According to harmonic transition-state theory on RPBE//rev-vdW-DF2, the reaction Hf(cyclo[C(CH2)CHCHCHCH])(MeCp)* → Hf(MeCp)* + cyclo[C(CH2)CHCHCHCH]* on Hf/N-terminated HfN(100) (remark: the barrier may be far too high, as the path may not begin at the reactant's lowest pose; DFT didn't follow the whole path) has a base-10 logarithm of the per-site reverse rate constant in s⁻¹ at 300 °C and unit coverages of 3.7.
At the harmonic transition-state theory on RPBE//rev-vdW-DF2 level, the dissociation of adsorbed SiH<sub>3</sub>CH<sub>3</sub> into adsorbed SiH<sub>2</sub>CH<sub>3</sub> and H on the Mo-covered, Si-terminated Mo<sub>3</sub>Si(110) surface (17.7 Mo nm⁻²) (1.35 nm² of surface per periodic cell) (remark: an adsorbed state may be short-lived; no saddle, as the path falls straight to the products; may be too fast, as any rise to the separated fragments isn't counted; a reactant or product has no intact minimum; further bonds break past the saddle) shows a base-10 logarithm of the per-site reverse rate constant in s⁻¹ at 300 °C and unit coverages of -3.2.
According to harmonic transition-state theory on RPBE//rev-vdW-DF2, the reaction SiH4* + F* → SiH3* + HF* on Si-terminated IrSi(011) (axes b < a < c) precovered with 5.1 F per nm² (1.57 nm² of surface per periodic cell) (remark: the barrier may be too high, as the path starts above the reactants' lowest state; DFT didn't follow the whole path) has a base-10 logarithm of the per-site reverse rate constant in s⁻¹ at 300 °C and unit coverages of -7.6.
According to harmonic transition-state theory on rev-vdW-DF2, the elementary step SiH<sub>3</sub>Cl* → SiH<sub>3</sub>* + Cl* on the Si termination of tetragonal MoSi<sub>2</sub>(112) at 6.5 nm⁻² Br precoverage (1.24 nm² of surface per periodic cell) (remark: this method missed its lab check on clean surfaces' barriers; the surface itself rearranges; the layer rearranges into a higher form than its reference, and a lower one may exist; the layer has a lower arrangement that the search missed; the barrier may be too high, as the path starts above the reactants' lowest state) has a base-10 logarithm of the per-site reverse rate constant in s⁻¹ at 300 °C and unit coverages of -3.6.
According to harmonic transition-state theory on optB88-vdW//rev-vdW-DF2, SiH<sub>2</sub>I<sub>2</sub>* → SiHI<sub>2</sub>* + H* on Co/Si-terminated CoSi(100) with 3.2 Me-amd per nm² (1.56 nm² cell, Me-amd: N,N'-dimethylacetamidinate) (remark: the same calculation in rev-vdW-DF2 missed its lab check on clean surfaces' barriers; the layer rearranges into a lower form than its reference; the layer has a lower arrangement that the search missed; the barrier may be too low, as DFT didn't follow the whole path) has a base-10 logarithm of the per-site reverse rate constant in s⁻¹ at 300 °C and unit coverages of -1.2.
According to harmonic transition-state theory on rev-vdW-DF2, the Al(CH<sub>3</sub>)<sub>3</sub>F* fragmentation step giving Al(CH<sub>3</sub>)<sub>2</sub>F* + CH<sub>3</sub>* on a RuAl(110) slab with an Al/Ru mixed termination (remark: this method missed its lab check on barriers) has a base-10 logarithm of the per-site reverse rate constant in s⁻¹ at 300 °C and unit coverages of 3.5.
At the harmonic transition-state theory on RPBE//rev-vdW-DF2 level, loss of the cyclo-CCHCHCHCH ligand from Ru(cyclo-CCHCHCHCH)(CH<sub>3</sub>)(CO)<sub>2</sub>* to the Ru(0001) surface, leaving Ru(CH<sub>3</sub>)(CO)<sub>2</sub>* (remark: a ligand is bound by another atom than usual) shows a base-10 logarithm of the per-site reverse rate constant in s⁻¹ at 300 °C and unit coverages of 9.5.
At the harmonic transition-state theory on RPBE//rev-vdW-DF2 level, Cl loss from SiCl<sub>4</sub>* to give SiCl<sub>3</sub>* and Cl* on the Si-terminated (112) facet of tetragonal-phase WSi<sub>2</sub> already covered by 4.8 Cl adatoms per nm² (1.24 nm² of surface per periodic cell) (remark: the surface itself rearranges; the layer rearranges into a higher form than its reference, and a lower one may exist; the barrier may be too high, as the path starts above the reactants' lowest state) shows a base-10 logarithm of the per-site reverse rate constant in s⁻¹ at 300 °C and unit coverages of -2.0.
At the harmonic transition-state theory on optB88-vdW//rev-vdW-DF2 level, the elementary step AlH(CH<sub>3</sub>)<sub>2</sub>* → Al(CH<sub>3</sub>)<sub>2</sub>* + H* on NiAl(110) (Al/Ni termination, CH<sub>2</sub>CHCH<sub>2</sub> precoverage 3.2 nm⁻²) (0.94 nm² of surface per periodic cell) (remark: the same calculation in rev-vdW-DF2 missed its lab check on clean surfaces' barriers; the layer rearranges into a lower form than its reference) shows a base-10 logarithm of the per-site reverse rate constant in s⁻¹ at 300 °C and unit coverages of 10.1.
At the harmonic transition-state theory on RPBE//rev-vdW-DF2 level, the reaction SiH3SiHSiH3* → SiH3SiH* + SiH3* on Ni/Si-terminated NiSi(010) (axes b < a < c) (remark: a pose with a barely broken bond is lower; the surface itself rearranges) shows a base-10 logarithm of the per-site reverse rate constant in s⁻¹ at 300 °C and unit coverages of 6.7.
According to harmonic transition-state theory on RPBE//rev-vdW-DF2, the reaction Zr(N(CH3)2)3(Cp)* → Zr(N(CH3)2)3* + (Cp)* on Al-terminated D023-ZrAl3(110) (remark: only an estimate, as no saddle converged) has a base-10 logarithm of the per-site reverse rate constant in s⁻¹ at 300 °C and unit coverages of -4.1 and a reactive sticking coefficient at 300 °C (log10) of -21.1.